## freestanding (111)-oriented cubic Fm-3m HfO2 thin film with a thickness of 5 cation layers, at -3% biaxial strain, bare, held to its symmetry
r2SCAN+rVV10 results
remark: not checked against measurements; keeps its phase only while its symmetry is held
mean cation Bader charge in cation layer 1 (counted from the surface, mean of both faces): 2.68 e
mean cation Bader charge in cation layer 2 (counted from the surface, mean of both faces): 2.69 e
mean cation Bader charge in cation layer 3 (counted from the surface, mean of both faces): 2.69 e

## a free-standing (-111) film of 5 cation layers cut from monoclinic (P21/c) ZrO2, with 1 × (O replaced by 2 Cl) on each face per 44 Å² cell
r2SCAN+rVV10 results
remark: not checked against measurements
mean cation Bader charge in cation layer 1 (counted from the surface, mean of both faces): 2.64 e
mean cation Bader charge in cation layer 2 (counted from the surface, mean of both faces): 2.68 e
mean cation Bader charge in cation layer 3 (counted from the surface, mean of both faces): 2.67 e